Ge2Sb2S5 (P-3m1), hole transport by r2SCAN + SOC (remark: The undoped crystal's own electrons and holes change the coefficient by 10 μV/K or more up to 10²⁰ per cm³ at 300 K, up to 10²⁰ at 600 K and up to 10²¹ at 900 K, and the second set's often at heavier doping and lower temperature too. Those values, of which some even have their sign reversed, hang on the overlap, and on giving electrons and holes the same relaxation time. r2SCAN can close a real gap. HSE06 gives these bands a gap of 0.07 eV) -> S (900 K, doping 1e+18 cm⁻³) -52 μV K⁻¹, S (900 K, doping 1e+19 cm⁻³) -51 μV K⁻¹, S (900 K, doping 1e+20 cm⁻³) -37 μV K⁻¹, S (900 K, doping 1e+21 cm⁻³) 49 μV K⁻¹
Ba3B2N4 (P2_12_12_1), hole transport by HSE06 + SOC (remark: The holes are so heavy that they may hop rather than move in bands, which the calculation assumes) -> S (900 K, doping 1e+18 cm⁻³) 816 μV K⁻¹, S (900 K, doping 1e+19 cm⁻³) 618 μV K⁻¹, S (900 K, doping 1e+20 cm⁻³) 419 μV K⁻¹, S (900 K, doping 1e+21 cm⁻³) 219 μV K⁻¹
Rb2Pt(CN)4 (Imma), electron transport by HSE06 + SOC -> S (900 K, doping 1e+18 cm⁻³) -648 μV K⁻¹, S (900 K, doping 1e+19 cm⁻³) -450 μV K⁻¹, S (900 K, doping 1e+20 cm⁻³) -257 μV K⁻¹, S (900 K, doping 1e+21 cm⁻³) -73 μV K⁻¹
WO2F2 (Pmc21), holes by HSE06 + SOC -> S (900 K, doping 1e+18 cm⁻³) 715 μV K⁻¹, S (900 K, doping 1e+19 cm⁻³) 517 μV K⁻¹, S (900 K, doping 1e+20 cm⁻³) 318 μV K⁻¹, S (900 K, doping 1e+21 cm⁻³) 122 μV K⁻¹
gamma-KNO3, electron transport by r2SCAN + SOC -> S (900 K, doping 1e+18 cm⁻³) -776 μV K⁻¹, S (900 K, doping 1e+19 cm⁻³) -578 μV K⁻¹, S (900 K, doping 1e+20 cm⁻³) -380 μV K⁻¹, S (900 K, doping 1e+21 cm⁻³) -188 μV K⁻¹
Sr3Sc2TeO9 (P-3m1), hole transport by r2SCAN + SOC -> S (900 K, doping 1e+18 cm⁻³) 807 μV K⁻¹, S (900 K, doping 1e+19 cm⁻³) 609 μV K⁻¹, S (900 K, doping 1e+20 cm⁻³) 412 μV K⁻¹, S (900 K, doping 1e+21 cm⁻³) 221 μV K⁻¹
Mg2ZnN2 (I4/mmm), hole transport by r2SCAN + SOC (remark: The undoped crystal's own electrons and holes change the coefficient by 10 μV/K or more up to 10¹⁸ per cm³ at 600 K and up to 10¹⁹ at 900 K, and the second set's often at heavier doping and lower temperature too. Those values, of which some even have their sign reversed, hang on the gap, and on giving electrons and holes the same relaxation time. r2SCAN usually makes a gap too narrow. HSE06 gives these bands a gap of 1.33 eV) -> S (900 K, doping 1e+18 cm⁻³) -81 μV K⁻¹, S (900 K, doping 1e+19 cm⁻³) 341 μV K⁻¹, S (900 K, doping 1e+20 cm⁻³) 407 μV K⁻¹, S (900 K, doping 1e+21 cm⁻³) 216 μV K⁻¹
La3Ga5SnO14 (P321), hole transport by HSE06 + SOC -> S (900 K, doping 1e+18 cm⁻³) 843 μV K⁻¹, S (900 K, doping 1e+19 cm⁻³) 645 μV K⁻¹, S (900 K, doping 1e+20 cm⁻³) 447 μV K⁻¹, S (900 K, doping 1e+21 cm⁻³) 249 μV K⁻¹